Computed values

HSEsol predicts that tetragonal Cd2SnPbP4 (No. 82) has a calculated band gap of 0.67 eV.
r2SCAN gives cubic Co3Pd (No. 221) a density of states within about 0.2 eV of the Fermi level of 0.742 states/eV per atom, a mean Fermi velocity of 3.648 10⁵ m/s, a spin polarisation near the Fermi level of -63.48 % and a largest spin moment on one atom of 2.029 μB.